Simulation summary

Crystal & Case & Functional & Remark & Result \\
\hline
unsupported (010) nanosheet comprising 6 cationic layers of orthorhombic Pca21-Hf$_{0.5}$Zr$_{0.5}$O$_2$ & 1 HCl adsorbed for every 27 Å² of each face, alternately stacked Hf and Zr planes, polar direction parallel to c & PBEsol on r2SCAN+rVV10 geometries & not checked against measurements; the bare film is only metastable & mean HCl uptake energy per molecule, relative to the adsorbate-free film (negative if downhill) -1.941 eV \\
unsupported (111) nanosheet comprising 3 cationic layers of orthorhombic Pca21-HfO$_2$ & polar axis along c, 1×2 supercell, 1 O²⁻ transferred from the negative to the positive surface per 90 Å² & one-shot HSE06 on r2SCAN+rVV10 orbitals and geometries & not checked against measurements & ΔE per added surface charge pair vs. the bare slab (ΔE < 0 is favorable) -0.249 eV; IP − IP_bare (each from the bulk valence band edge and averaged over both faces) -0.07 eV \\
free-standing (111) slab of cubic (Fm-3m) ZrO$_2$ with 5 cation layers & double-sided HF adsorption, 1 per side per 45 Å² cell & r2SCAN on r2SCAN+rVV10 geometries & not checked against measurements; the film left that phase as it relaxed, and what it became depends on the search; the bare film was held to its symmetry & mean HF uptake energy per molecule, relative to the adsorbate-free film (negative if downhill) -2.610 eV \\